Calculated properties

Compound, Space group, Case, Functional, Effective polar optical phonon energy [meV]
Bi2CuSe3Cl, No. 12, "temperature: 900, bands: hse06, carriers: electrons, doping: 19", phonons at Γ and the response to a field (r²SCAN+rVV10), 16